Calculated properties

r²SCAN-D4//PBE0-D3(BJ) gives the gas-phase reaction Ca(allyl)2 → Ca(allyl) + allyl (remark: not checked against measurements) a bond-breaking enthalpy at 298 K of 239.4 kJ mol⁻¹.

PBE0-D3(BJ) predicts that the gas-phase reaction WCl(OiPr)5 → WCl(OiPr)4 + OiPr (remark: not checked against measurements) has a bond-breaking enthalpy at 298 K of 312.0 kJ mol⁻¹ and a reaction entropy change at 298 K, 1 bar of 217 J/(mol K).

ωB97M-V//PBE0-D3(BJ) gives the gas-phase reaction SEt2 → SEt + Et (remark: not checked against measurements) a bond-breaking enthalpy at 298 K of 302.5 kJ mol⁻¹, a Gibbs free energy of reaction at 298 K and 1 bar of 244 kJ mol⁻¹, a Gibbs free energy of reaction at 500 K and 1 bar of 204 kJ mol⁻¹ and a Gibbs free energy of reaction at 700 K and 1 bar of 163 kJ mol⁻¹.

ωB97M-V//PBE0-D3(BJ) predicts that the gas-phase reaction SiMe3(NHEt) → SiMe3 + NHEt (remark: not checked against measurements) has a bond-breaking enthalpy at 298 K of 430.9 kJ mol⁻¹, a Gibbs free energy of reaction at 298 K and 1 bar of 379 kJ mol⁻¹, a Gibbs free energy of reaction at 500 K and 1 bar of 342 kJ mol⁻¹ and a Gibbs free energy of reaction at 700 K and 1 bar of 305 kJ mol⁻¹.